PET-OMAD-S (machine-learned potential) predicts that Ca₃AsSb in Pmm2, orthorhombic (remark: without LO-TO splitting) has a highest-frequency Γ mode without LO–TO splitting of 241 cm⁻¹.
RPBE predicts that Ni₈GeSi₃ in Pm, monoclinic has an average DOS within approximately ±0.4 eV of the Fermi level of 0.425 states/eV per atom.